Simulation summary

TaCu₆₃ (Fm3̄m, no. 225) was studied in r2SCAN, where its shear modulus equals 55 GPa and its Young's modulus equals 149 GPa.

UIrSn (P6̄2m, no. 189) was studied in r2SCAN, where its density equals 14.16 g/cm³, its energy above competing phases equals -110 meV/atom, its cohesive energy equals 5.95 eV/atom and its states at Fermi level equals 0.88 per eV per atom.

Mg2HgCd2Se5 (I-4m2) was studied in r2SCAN+rVV10, where its binding energy of a hydrogen-like donor equals 18.0 meV, its orbital radius of a hydrogen-like donor equals 37.7 Å and its static permittivity that screens a point charge equals 10.7.

DyFeCo₃Ga (P2/m, no. 10) was studied in r2SCAN (remark: 4f moments left out), where its net magnetic moment equals 0.00 μB per atom.

Within r2SCAN, the Cs₄Ca₃F₁₀(001) surface (I4/mmm, no. 139) is found to have a surface energy of 0.16 J/m².

Within r2SCAN+rVV10, Li₃LaGa₂ (C2/m, no. 12) is found to have a bulk modulus of 39 GPa.

MgBeGe₂As₄ (I4̄, no. 82) was studied in the study of doping limits (r2SCAN, against HSE06's band edges), where its n-type doping limit below the conduction-band bottom equals 0.062 eV and its p-type doping limit above the valence-band top equals 0.36 eV.

The (001) surface of MgHg4Te5 (I-4m2) was studied in r2SCAN+rVV10, where its surface energy equals 0.24 J/m².

orthorhombic Sc₂Mo₃O₁₂ was studied in HSE06, where its calculated band gap equals 5.15 eV.

Within r2SCAN+rVV10, Bi8Te3 (R-3m) is found to have a volume of 35.2 Å³ per atom.

Within the study of adsorption in the RPA (on RPBE's orbitals and structures), the (001) surface of Rh2Pt (Pnma) is found to have an energy of CO on one atom less that at its best other site, in the RPA of -0.26 eV.

Within r2SCAN+U+rVV10, the Magnéli phase V₅O₉(101̄) surface is found to have a surface energy of 1.24 J/m².

Within r2SCANh, YCu₈Ga₇O₁₆ (C2/m, no. 12) (spin-unpolarized) is found to have a formation energy of -1.64 eV per atom.

Y₃Pd₄Ga₇ (C2/m, no. 12) (spin-unpolarized) was studied in r2SCAN+rVV10, where its formation energy equals -0.81 eV per atom.

Ba₄LaS₅ (I4/m, no. 87) was studied in r2SCAN+rVV10, where its density equals 4.59 g/cm³, its energy above competing phases equals 32 meV/atom, its cohesive energy equals 5.26 eV/atom and its states at Fermi level equals 0.26 per eV per atom.

Within r2SCAN, Ba₂MoN₃ (Cmce, no. 64) is found to have a states at Fermi level of 0.37 per eV per atom.

Within r2SCAN+rVV10, Ba₃In₄Bi₄ (C2/m, no. 12) is found to have a shear modulus of 21 GPa and a Young's modulus of 53 GPa.

the ordered LiI₀.₂Cl₀.₈(101̄7) surface (R3̄m, no. 166) was studied in r2SCAN, where its ionization potential equals 5.43 eV.

Within r2SCAN+rVV10, the (011) surface of CsMoO2F3 (Imma) is found to have an ionization potential of 6.89 eV.

Within r2SCANh, TlAg7Zn16B8O32 (I-42m) is found to have a calculated band gap of 1.78 eV.

Within r2SCAN, Sc3Hf2N4 (C2/m) is found to have a surface energy of the lowest termination of the easiest face at the N-rich limit of 1.48 J/m² and a work function of the lowest termination of the easiest face at the N-rich limit of 2.87 eV.

A neutral oxygen-site vacancy in CaMnO₃ (R3̄, no. 148) was studied in r2SCAN, where its change of the net moment by a vacancy equals 0.00 μB.

Tl9SmTe6 (I4/m) was studied in r2SCAN+rVV10 (remark: 4f moments left out), where its net magnetic moment equals 0.00 μB per atom.

Indium at the cadmium position in ordered Mg₀.₅Cd₀.₅Te₀.₂₅Se₀.₇₅ (C2, no. 5) was studied in the study of a defect (r2SCAN+rVV10, against HSE06's band edges, with one trapped carrier's self-interaction removed), where its defect's formation energy in mid-gap, under the growth that favours it equals -0.14 eV and its defect's formation energy in mid-gap on its cheapest site, under the growth that favours it equals -0.14 eV.

Within r2SCAN+rVV10, NaPtCu (Imma, no. 74) is found to have a net magnetic moment of 0.00 μB per atom.

AgMgGaTe₃ (I4̄2d, no. 122) was studied in r2SCAN, where its bulk modulus equals 42 GPa.

A neutral oxygen-site vacancy in CaNiP₂O₇ (P1̄, no. 2) was studied in r2SCAN+U, where its change of the net moment by a vacancy equals 0.00 μB.

ordered FeGa₀.₅Al₀.₅ (Pmmm, no. 47) was studied in r2SCAN, where its energy of the cheapest swap of two unlike atoms equals -0.05 eV.

Indium at the cadmium position in Cd₂ZnTe₃ (Cc, no. 9) was studied in r2SCAN+rVV10, against HSE06's band edges, where its defect's deepest level, from the nearer band edge equals 0.07 eV and its dopant donor level below the conduction-band bottom equals 0.07 eV.

Within r2SCAN, Sr₄Nb₅O₁₅ (C2/c, no. 15) is found to have a density of 5.46 g/cm³, an energy above competing phases of 1 meV/atom, a cohesive energy of 6.54 eV/atom and a states at Fermi level of 0.21 per eV per atom.

Within r2SCAN, the ZrTi₂O(100) surface (Cmmm, no. 65) is found to have a surface energy of 1.94 J/m².

Within r2SCAN, Ba₄LaO₅ (I4, no. 79) is found to have a density of 6.29 g/cm³, an energy above competing phases of 28 meV/atom, a cohesive energy of 5.46 eV/atom and a states at Fermi level of 0.21 per eV per atom.